Task: estimate the RPBE//rev-vdW-DF2 result for AlH(CH3)2* dissociation to Al(CH3)2* and H* on the Al/Ir-terminated IrAl(110) surface at a preadsorbed Al coverage of 3.9 nm⁻² (supercell area of 1.02 nm²) (remark: it may split as it lands; no saddle was found on the path).
Answer: E_a along the proposed path (from the adsorbed reactant) 0.15 eV

Task: estimate the rev-vdW-DF2 result for Hf(CH3O)(MeCp)(CH3) adsorbed on Hf/N-terminated HfN(100).
Answer: longest carbon-carbon bond length in the adsorbate 1.50 angstrom, d_Hf–O of the adsorbed species 2.11 angstrom and d_C–O of the adsorbed species 1.42 angstrom

Q: What does hybrid DFT (HSE06) give for an O self-interstitial next to an O self-interstitial in cubic Y2O3 (Ia-3, no. 206) (charge -1, spin 1/2, about C1 symmetry, nucleus: O with 1 O at 2.22 Å and 4 Y at 2.26 to 2.39 Å, part of the defect and with the most spin) (remark: this charge is never the stable one)?
A: The spin-up minus spin-down p occupation in the atom's PAW sphere is 0.479 electrons.

Q: What does HSE06 on r2SCAN geometries give for an O atom (bonded to 3 Ga; 2.98 Å from the defect) at an O vacancy holding one H (charge -1; as H on metal; the missing O was bonded to 3 Ga; nearest metals Ga at 1.4 Å, Ga at 1.7 Å, Ga at 2.1 Å, Ga at 3.1 Å and Ga at 3.5 Å) in amorphous Ga2O3 (a-Ga2O3) (remark: such values missed their lab check; a learned potential made the glass; metals trap two of the electrons)?
A: The oxygen-17 quadrupolar coupling C_Q is 5.31 MHz.